First-principles data

Within DFT-r2SCAN, Li2PdSi [F-43m] is found to have a density of 4.78 g/cm³, a cohesive energy of 3.52 eV/atom and a states at Fermi level of 0.32 per eV per atom.

Within DFT-r2SCAN, Ba₂(NO₃)(OH)₃ [P6̄2m] is found to have a density of 4.05 g/cm³, an energy above competing phases of -10 meV/atom and a cohesive energy of 4.41 eV/atom.

In the lab, ZrI2 (phase not stated) shows a formation enthalpy of -259 kJ/mol (298 K). Within vdW-DF3-opt2, ZrI2 [Pmn21] is found to have an energy of formation of -0.93 eV per atom.

Ca₂CdSb₂ [Cmc2₁] was studied in r²SCAN+rVV10, where its lowest optical vibration at Γ equals 49 cm⁻¹ and its highest vibration at Γ, with the longitudinal shift equals 236 cm⁻¹.

LiCdBSe₃ [Cc] was studied in DFT-r2SCAN, where its net moment equals 0.00 μB per atom.

Within DFT-r2SCAN, Pt₄CuGaGe [P4/mmm] is found to have a calculated band gap of 0.00 eV.

Rb₂Pt₂Sn [P3̄m1] was studied in DFT-r2SCAN, where its density equals 5.60 g/cm³, its energy above competing phases equals 36 meV/atom, its cohesive energy equals 3.56 eV/atom and its states at Fermi level equals 0.49 per eV per atom.

Mg₃V₆C₂N₆ [P3̄1m] was studied in DFT-r2SCAN, where its net moment equals 0.00 μB per atom.

dysprosium orthogallate (DyGaO₃) [P6₃cm] was studied in r²SCAN, for one domain at 0 K, where its size of the longitudinal piezoelectric coefficient d along c equals 0.6 pC/N.

Within DFT-HSE06, ZnThTeO₆ [P3̄1c] is found to have a calculated least direct gap of 5.18 eV, a density of 7.33 g/cm³ and an energy above competing phases of -9 meV/atom.

Within RPBE against the same structure, Fe2P-type Pt₂Ge (compare: structure) is found to have an energy in RPBE above the lower structure in its try's report of 56 meV per atom.

Within r²SCAN+rVV10, NaTl₂F₃ [I4/mmm] is found to have a barrier to sliding of 4.70 meV/Å² and a barrier to sliding, at the harder gap if there are two of 4.70 meV/Å².